First-principles data

free-standing HfO2 slab (parent phase: polar orthorhombic Pca21, orientation: (010), cation layers: 6), polar along c, each face carrying 1 HF per 26 Å² surface cell by r²SCAN+rVV10 (remark: not checked against measurements) => layer-averaged cation Bader charge (cation layer 1 from the surface, mean of top and bottom) 2.64 e, layer-averaged cation Bader charge (cation layer 2 from the surface, mean of top and bottom) 2.65 e, layer-averaged cation Bader charge (cation layer 3 from the surface, mean of top and bottom) 2.66 e